Calculated properties

Q: What does r2SCAN on HSE06 geometries give for the calcium-gallium pair (CaAl–GaAl) in α-Al2O3 (charge 0, spin 1/2, about C1 symmetry, nucleus: Ca with 6 O at 2.08 to 2.32 Å, part of the defect, 4.13 Å from the atom with the most spin)?
A: The ⁴³Ca quadrupolar coupling constant CQ is -4.83 MHz and the spin-up minus spin-down electron count in the atom's Voronoi cell is 0.012 electrons.

Task: estimate the r2SCAN ΔSCF result for an In atom (with a share of the trapped electrons; neighbours O at 2.16, 2.19, 2.24, 2.28 and 2.30 Å; nearest metal In at 3.06 Å; 2.09 Å from the defect) at an O vacancy with one H 2.8 Å away (charge -1; as H on metal; the missing O was bonded to 4 In; the metals nearest to the vacant site are In at 1.8 Å, In at 2.1 Å, In at 2.1 Å, In at 2.6 Å and In at 3.7 Å) in amorphous In2O3 (remark: not checked against measurements; a learned potential made the glass; it may ionize in a larger cell; metals trap two of the electrons, and in HSE06 such forms are almost never as stable as charge +1; without the cell's charged background, about 0.2 eV higher per unit of positive charge).
Answer: In 3d binding energy relative to the average for indium in the defect-free film 0.10 eV

Q: What does HISS give for a molybdenum substitutional on zinc (MoZn) in OZn (net magnetization 0 μB (q = +4), 1 μB (q = +3)) (remark: an unsure charge correction; this method missed its lab check)?
A: The trap level Et − Ev (3+/4+) is 0.61 eV and the trap depth Ec − Et (3+/4+) is 2.85 eV.

Q: What does PBEsol on r2SCAN+rVV10 geometries give for a free-standing (-111) slab of monoclinic (P21/c) ZrO2 with 6 cation layers (bare film, 1 Zr replaced by Y with 1 H at interstitial sites per 44 Å², dopants in the first cation layer) (remark: not checked against measurements)?
A: The Y incorporation energy (sources: bixbyite Y2O3 and H2O, sink: monoclinic ZrO2) is -1.427 eV per Y and the change in E_vac(dopant side) − E_vac(far side) due to doping is -0.82 eV.

Task: estimate the RPBE ΔSCF on r2SCAN+rVV10 geometries result for a Cl atom (bonded to Ti of the surface) of the adsorbed product of the step WCl5 → WCl4* + Cl* on bare TiN(100) (coverage 0.86 per nm²) (remark: its lab check passed, but had no case like this; may be in another magnetic state; the product may have lower forms).
Answer: Cl 2p3/2 core-level binding energy (CLBE, Fermi-level reference, aligned to one measured peak) 197.86 eV

Q: What does DD-RSH-CAM give for a vanadium substitutional on titanium in rhombohedral BaO3Ti?
A: The r_min(V–O), charge state q = +1 is 1.69 Å, the off-center displacement of V (charge state +1) is 0.05 Å, the r_min(V–O), charge state q = 0 is 1.72 Å, the off-center displacement of V (charge state 0) is 0.03 Å, the r_min(V–O), charge state q = -1 is 2.00 Å and the off-center displacement of V (charge state -1) is 0.10 Å.

Task: estimate the HSE result for the fluorine-hydrogen pair (F_O–H_i) in HfO2 in Pca21, No. 29 (charge -1, spin 1/2, on the O site with 3 Hf at a mean 2.10 Å, about C1 symmetry, nucleus: Hf with 1 H at 1.98 Å, 6 O at 2.07 to 2.58 Å and 1 F at 2.54 Å, with the most spin) (remark: this charge is never the stable one; the electron may be partly the host's own).
Answer: spin-up minus spin-down electron count in the atom's Voronoi cell 0.270 electrons, s-orbital spin population in the atom's PAW sphere 0.003 electrons, l = 1 component of the spin population in the atom's PAW sphere 0.003 electrons and integrated d spin density inside the atomic PAW sphere 0.230 electrons

Q: What does PBEsol on HSE06 geometries give for a Ga dangling bond (backed by three N) with Ge in place of the Ga (charge +1; spin moment 1 μB; 0.7 Å into the GaN from the interface at the Ga face (0001) of GaN; nearest its centre are Ge at 0.0 Å, N at 1.9 Å and N at 1.9 Å) in a stack of SiO2/GaN stack with interfaces on the polar GaN faces (remark: atoms' shifts narrowly missed their lab check; one small model of the interface)?
A: The defect-induced initial-state N 1s binding-energy shift for one atom 1.9 Å from the defect center (lower-valued of 2 site types at that distance) is 1.00 eV, the mean initial-state N 1s core-level shift (CLS) in binding energy due to the defect for 2 atoms at 1.9 Å from its centre (higher in value of 2 inequivalent sets there) is 1.10 eV, the defect-induced initial-state Ga 2p binding-energy shift for one atom 3.1 Å from the defect center (lower-valued of 2 site types at that distance) is 0.55 eV, the initial-state Ga 2p BE shift due to the defect for the atom with the higher of 2 distinct values 3.1 Å from its center is 0.62 eV, the average initial-state Ga 2p BE shift due to the defect for the 5 atoms in the lower-valued of 2 groups 3.2 Å from its center is 0.58 eV and the initial-state Ga 2p BE shift due to the defect for the atom with the higher of 2 distinct values 3.2 Å from its center is 0.65 eV.

Task: estimate the HSE result for H_i near SiO2/4H-SiC on the polar (0001) and (0001̄) faces (model 3) (2.0 Å past interface 2 into amorphous SiO2 on the 4H-SiC(000-1) C face, bonds to 1 C when charged +1, to 1 C when charged -1) (remark: one site in one model; includes a wider rearrangement of the stack; its depth differs with its charge; this method missed its lab check).
Answer: +1/-1 CTL referenced to the 4H-SiC VBM 1.00 eV, EC − ε(+1/-1) of 4H-SiC 2.14 eV, ε(+1/-1) − E_VBM, a-SiO2 3.58 eV and conduction band minimum of amorphous SiO2 minus the (+1/-1) charge transition level 3.89 eV

Task: estimate the r2SCAN+rVV10 result for a surface Si atom (bonded to O and 2 Si, and to I of the adsorbate; 1.6 Å below the adsorbate-free surface's top heavy atom) beside reacted SiH2I2 (split into H2ISi (on Ge) and I (on Si)) on (100) surface of Si0.5Ge0.5 with each dimer capped by OH at silicon and H at germanium, the groups alternating sides along the row (surface concentration Γ = 0.82 nm⁻²) (remark: one random arrangement of the alloy; other products may be lower).
Answer: d_Si-O 1.65 Å, smallest bond length d(Si–Si) 2.33 Å, largest bond length d(Si–Si) 2.37 Å and distance from surface Si to the bonded I atom of the adsorbate 2.49 Å

Task: estimate the ωB97M-V/C-PCM//B3LYP-D4 result for the aqueous cleavage of the Si-O bond of Si(OH)3-OH by water (helped by NH4⁺) (extra explicit waters: 3, etchant: 1 M, mechanism: associative) (remark: this method missed its lab check; the change with temperature is unreliable).
Answer: decadic logarithm of the Eyring–Polanyi rate per bond in s⁻¹ at 80 °C with etchant at 1 mol dm⁻³ -4.0

Task: estimate the r2SCAN+rVV10 on rev-vdW-DF2 geometries result for an ordered monolayer of the amine C4H11N (R-NH2 → RNH2*, R = butyl) on unmodified silver (111) (remark: this kind of calculation missed its lab check; at one density or more, not every molecule is bonded to the surface).
Answer: surface coverage that minimizes the energy per molecule (out of 3.97, 4.63 and 5.56) 3.97 molecules/nm²

Q: What does ωB97X-D3(BJ) give for the transition state for the gas-phase protolysis reaction SiH2Cl2 + H2 → SiH3Cl + HCl (on the singlet potential energy surface)?
A: The r(H–Cl) for the bond being formed is 1.72 Å and the forming-bond H-Cl Mayer BO is 0.28.

Task: estimate the r2SCAN ΔSCF result for a Ga atom (neighbours O at 1.82, 1.83, 1.88 and 1.90 Å; nearest metal Ga at 2.84 Å; 2.56 Å from the defect) at interstitial H (charge +1; as a hydroxyl; nearest metals Ga at 2.4 Å, Ga at 2.5 Å, Ga at 2.5 Å, Ga at 2.6 Å and In at 3.2 Å) in In-Ga-O in the amorphous phase (In:Ga at. ratio 1:1) (remark: not checked against measurements; a learned potential made the glass; without the cell's charged background, about 0.2 eV higher per unit of positive charge).
Answer: Ga 2p binding energy relative to the average for gallium in the defect-free film 0.19 eV

Task: estimate the rev-vdW-DF2 result for a single Ag dopant replacing a host atom 3.0 Å under the Mo(100) surface (remark: this method missed its lab check on pure metals).
Answer: E_f(Ag_Mo) with respect to solid Ag and Mo 1.89 eV and segregation energy relative to the equivalent site 4.6 Å below the surface (negative if this site is favored) -0.11 eV

Q: What does r2SCAN+rVV10 give for the Fe_4 cluster on a 1T-PtSe2 monolayer (without surface reaction) (remark: this method missed its lab check; rests on an intact structure that is metastable against reacting with the surface; the flat form isn't level)?
A: The E(heaped or upright) − E(flat-lying) is -0.27 eV.

Q: What does LAK on r2SCAN geometries give for a Ga atom (with a share of the trapped electrons; neighbours O at 1.84, 1.84 and 1.87 Å; nearest metal Ga at 2.39 Å; 1.76 Å from the defect) at an O vacancy with one H 2.2 Å away (charge -1; as H on metal; the missing O was bonded to 2 Ga and 1 Zn; the metals nearest to the vacant site are Ga at 1.6 Å, Ga at 1.7 Å, Zn at 2.4 Å, Ga at 3.0 Å and Ga at 3.1 Å) in Ga-Zn-O in the amorphous phase (Ga:Zn at. ratio 5:1) (remark: such values missed their lab check; a learned potential made the glass; metals trap two of the electrons)?
A: The ⁷¹Ga quadrupole coupling C_Q (eQV_zz/h) is -14.0 MHz and the EFG asymmetry parameter η is 0.56.

Q: What does HSE give for single S adatom on a freestanding 1T-HfS2 monolayer (remark: one charge is never the lowest in HSE06 (negative U); such values missed their lab check)?
A: The trap level Et − Ev (-/0) is 2.28 eV and the trap depth Ec − Et (-/0) is -0.10 eV.

Task: estimate the r²SCAN result for a copper substitutional on lanthanum (CuLa) in hexagonal La2O3 (net magnetization 2 μB (q = +2), 1 μB (q = +1)) (remark: it has rearranged away from the named sites; the same atoms are lower as another defect; one charge would lose its carrier to a band; such energies were too low in their lab check).
Answer: vertical optical emission energy, conduction band to defect, charge +2 before capture 3.80 eV

Task: estimate the DFT-LDA result for perovskite CaTiO3 with 1 Bi for Ca and 1 K for Ca in 8 formula units (lowest arrangement found, stress-free, space group Pm, pseudocubic axes a ≤ b ≤ c) (remark: the same calculation in PBEsol on the r2SCAN+rVV10 structure missed its lab check; functionals give different space groups).
Answer: electronic dielectric constant along a 6.29, high-frequency dielectric constant along b 6.05 and optical-frequency dielectric constant for E ∥ c 5.84

Q: What does GGA-PBEsol give for CuI in F-43m (in tension along [111], other stresses relaxed) (remark: not checked against measurements; the functionals may not fail in the same way)?
A: The engineering tensile strain at peak stress is 15.6 %.

Task: estimate the r2SCAN+rVV10//rev-vdW-DF2 result for the reaction Ti(CH3NCH2)(N(CH3)2)* → Ti(N(CH3)2)* + CH3NCH2* on Si/Ti-terminated Ti5Si3(0001) (remark: this method puts whole depositions too far uphill; run without spin, with rev-vdW-DF2's change with spin added; the program warned about an electronic state).
Answer: reaction energy with each species adsorbed separately 0.40 eV

Task: estimate the PBEsol on HSE06 geometries result for Ga on Zr's site in monoclinic ZrO2 in P21/c (charge 0, spin 1/2, about C1 symmetry, nucleus: O with 1 Ga at 2.03 Å and 2 Zr at 2.03 to 2.05 Å, 2.71 Å from the atom with the most spin) (remark: a lower, rearranged state exists).
Answer: isotropic ¹⁷O HFCC -2.06 MHz, A_dip(¹⁷O) (A∥ = A_iso + 2A_dip) -8.33 MHz, eQV_zz/h at the ¹⁷O nucleus -0.72 MHz and spin-up minus spin-down electron count in the atom's Voronoi cell 0.051 electrons

Q: What does r2SCAN ΔSCF on r2SCAN+rVV10 geometries give for an O atom (bonded to C and Al, and to Ge of the surface) of intact adsorbed AlMe2(OiPr) on p(2×2) asymmetric-dimer reconstruction of clean Ge(100) (surface concentration Γ = 0.78 nm⁻²) (remark: its lab check passed, but had no case like this)?
A: The binding energy Eb of the oxygen 1s level with respect to the vacuum level of the surface without adsorbates (calibrated to one measured line) is 536.69 eV.